Within NEVPT2, hexagonal Cl3MgRb (P63/mmc, #194) (ion: Ni2+, site: Mg) is found to have a position of the ³T_2(³F) band of Ni²⁺ of 0.93 eV, a Ni²⁺ ³T_1(F) absorption band energy of 1.59 eV and a Ni²⁺ ³T_1(P) band position of 3.16 eV.

triclinic Ga8Mg7O28Y6 (P-1, #2) was studied in NEVPT2, where its position of the ³T_2(³F) band of Ni²⁺ equals 0.87 eV, its Ni²⁺ ³T_1(F) absorption band energy equals 1.51 eV and its Ni²⁺ ³T_1(P) band position equals 3.16 eV.

Within NEVPT2, monoclinic O4WZn is found to have a position of the ³T_2(³F) band of Ni²⁺ of 0.92 eV, a Ni²⁺ ³T_1(F) absorption band energy of 1.61 eV and a Ni²⁺ ³T_1(P) band position of 3.25 eV.

Within NEVPT2, brannerite-type MgO6V2 is found to have a position of the ³T_2(³F) band of Ni²⁺ of 0.95 eV, a Ni²⁺ ³T_1(F) absorption band energy of 1.64 eV and a Ni²⁺ ³T_1(P) band position of 3.28 eV.

NaMgVO4 (R-3) was studied in NEVPT2, where its position of the ³T_2(³F) band of Ni²⁺ equals 1.11 eV, its Ni²⁺ ³T_1(F) absorption band energy equals 1.88 eV and its Ni²⁺ ³T_1(P) band position equals 3.46 eV.

Within NEVPT2, MgTa2O6 (P-31m) is found to have a position of the ³T_2(³F) band of Ni²⁺ of 0.67 eV, a Ni²⁺ ³T_1(F) absorption band energy of 1.15 eV and a Ni²⁺ ³T_1(P) band position of 2.89 eV.

monoclinic Ca5O6Zn (C2/m, #12) was studied in NEVPT2, where its position of the ³T_2(³F) band of Ni²⁺ equals 0.80 eV, its Ni²⁺ ³T_1(F) absorption band energy equals 1.38 eV and its Ni²⁺ ³T_1(P) band position equals 3.03 eV.